At the r2SCAN level, Sr2Sn [Pnma] shows a mean Bader charge (Sr) of 1.28 e and a mean Bader charge (Sn) of -2.56 e.

According to r2SCAN, Ru3TiP2 [Pmc2_1] has a mean Bader charge (Ti) of 1.52 e, a mean Bader charge (Ru) of -0.17 e and a mean Bader charge (P) of -0.51 e.

According to r2SCAN+U, Co2TeO3 [C2/c] has a mean Bader charge (Co) of 1.30 e, a mean Bader charge (Te) of 1.14 e and a mean Bader charge (O) of -1.25 e.

At the r2SCAN level, IrMn5V6 [Immm] shows a mean Bader charge (V) of 0.71 e, a mean Bader charge (Mn) of -0.44 e and a mean Bader charge (Ir) of -2.07 e.

According to r2SCAN, NbCuO3 [R-3c] has a mean Bader charge (Cu) of 0.85 e, a mean Bader charge (Nb) of 2.84 e and a mean Bader charge (O) of -1.23 e.

At the r2SCAN level, TiNb2O7 (titanium niobium oxide) [Cm] shows a mean Bader charge (Ti) of 2.35 e, a mean Bader charge (Nb) of 2.87 e and a mean Bader charge (O) of -1.16 e.

According to r2SCAN, Sc2RuSi2 [C2/m] has a mean Bader charge (Sc) of 1.56 e, a mean Bader charge (Ru) of -1.50 e and a mean Bader charge (Si) of -0.80 e.

According to r2SCAN, Mn6CrP4 [P-6m2] has a mean Bader charge (Cr) of 0.99 e, a mean Bader charge (Mn) of 0.59 e and a mean Bader charge (P) of -1.14 e.

According to r2SCAN, La3Ir3Si7 [Amm2] has a mean Bader charge (La) of 1.56 e, a mean Bader charge (Ir) of -2.06 e and a mean Bader charge (Si) of 0.21 e.

According to r2SCAN, ZnZr4N2S [P-6m2] has a mean Bader charge (Zn) of -1.15 e, a mean Bader charge (Zr) of 1.65 e, a mean Bader charge (N) of -1.99 e and a mean Bader charge (S) of -1.47 e.

According to r2SCAN+U+rVV10, Mn5NaBr12 [C2/m] has a mean Bader charge (Na) of 0.86 e, a mean Bader charge (Mn) of 1.37 e and a mean Bader charge (Br) of -0.64 e.

At the r2SCAN level, Sn2AlZr5 [I4/mcm] shows a mean Bader charge (Zr) of 0.95 e, a mean Bader charge (Al) of -1.34 e and a mean Bader charge (Sn) of -1.71 e.

At the r2SCAN level, Y2AsSe [I4_1/amd] shows a mean Bader charge (Y) of 1.77 e, a mean Bader charge (As) of -1.98 e and a mean Bader charge (Se) of -1.56 e.

According to r2SCAN, C15 TiCo2 [Fd-3m] has a mean Bader charge (Ti) of 1.35 e and a mean Bader charge (Co) of -0.67 e.

At the r2SCAN level, ScBiSr2O6 [P2_1/c] shows a mean Bader charge (Sr) of 1.63 e, a mean Bader charge (Bi) of 2.60 e, a mean Bader charge (Sc) of 2.10 e and a mean Bader charge (O) of -1.33 e.

According to r2SCAN, SnGa5In5 [P-6m2] has a mean Bader charge (In) of 0.19 e, a mean Bader charge (Ga) of -0.14 e and a mean Bader charge (Sn) of -0.23 e.

At the r2SCAN level, GaPtZr6 [Pm-3] shows a mean Bader charge (Zr) of 0.71 e, a mean Bader charge (Pt) of -2.62 e and a mean Bader charge (Ga) of -1.62 e.

At the r2SCAN level, HgK2O2 [I4/mmm] shows a mean Bader charge (K) of 0.83 e, a mean Bader charge (Hg) of 0.65 e and a mean Bader charge (O) of -1.15 e.

At the r2SCAN level, In3Y2Ge [Pmm2] shows a mean Bader charge (Y) of 1.53 e, a mean Bader charge (In) of -0.64 e and a mean Bader charge (Ge) of -1.14 e.

According to r2SCAN+U, TlNpSn2I8 [P2/m] has a mean Bader charge (Tl) of 0.60 e, a mean Bader charge (Np) of 1.85 e, a mean Bader charge (Sn) of 1.02 e and a mean Bader charge (I) of -0.56 e.

At the r2SCAN+rVV10 level, TlAg2InSe4 [I-4] shows a mean Bader charge (Tl) of 0.75 e, a mean Bader charge (Ag) of 0.32 e, a mean Bader charge (In) of 1.13 e and a mean Bader charge (Se) of -0.63 e.

At the r2SCAN level, RhSF [P21/c] shows a mean Bader charge (Rh) of 0.86 e, a mean Bader charge (S) of -0.16 e and a mean Bader charge (F) of -0.70 e.

At the r2SCAN level, AgScSnS3 [Pnma] shows a mean Bader charge (Ag) of 0.35 e, a mean Bader charge (Sc) of 1.86 e, a mean Bader charge (Sn) of 1.01 e and a mean Bader charge (S) of -1.07 e.

At the r2SCAN level, Ca2Pd3PtGe4 [P-4m2] shows a mean Bader charge (Ca) of 1.45 e, a mean Bader charge (Pd) of -0.74 e, a mean Bader charge (Pt) of -0.98 e and a mean Bader charge (Ge) of 0.08 e.

At the r2SCAN level, RbNa2SbF6 [R3] shows a mean Bader charge (Rb) of 0.91 e, a mean Bader charge (Na) of 0.90 e, a mean Bader charge (Sb) of 2.21 e and a mean Bader charge (F) of -0.82 e.

At the r2SCAN+rVV10 level, C15H13N3O5SZn [P-1] shows a mean Bader charge (N) of -1.34 e, a mean Bader charge (H) of 0.19 e, a mean Bader charge (Zn) of 1.35 e, a mean Bader charge (C) of 0.21 e, a mean Bader charge (O) of -1.38 e and a mean Bader charge (S) of 4.05 e.

According to r2SCAN, Pt2SrSb2 [P4/nmm] has a mean Bader charge (Sr) of 1.46 e, a mean Bader charge (Pt) of -1.05 e and a mean Bader charge (Sb) of 0.33 e.

At the r2SCAN level, EuAu2S4O16 [C2/m] shows a mean Bader charge (Eu) of 2.14 e, a mean Bader charge (Au) of 1.24 e, a mean Bader charge (S) of 4.07 e and a mean Bader charge (O) of -1.30 e.

According to r2SCAN, Al3Ag2Sr2 [C2/m] has a mean Bader charge (Sr) of 1.29 e, a mean Bader charge (Ag) of -1.72 e and a mean Bader charge (Al) of 0.29 e.

At the r2SCAN+rVV10 level, Sr2LaYS4 [P2/m] shows a mean Bader charge (Sr) of 1.42 e, a mean Bader charge (La) of 1.64 e, a mean Bader charge (Y) of 1.84 e and a mean Bader charge (S) of -1.58 e.

According to r2SCAN+rVV10, Cd3GeBr8 [R-3m] has a mean Bader charge (Cd) of 1.08 e, a mean Bader charge (Ge) of 1.00 e and a mean Bader charge (Br) of -0.53 e.

According to r2SCAN, AlAu2 [Pnnm] has a mean Bader charge (Au) of -0.99 e and a mean Bader charge (Al) of 1.97 e.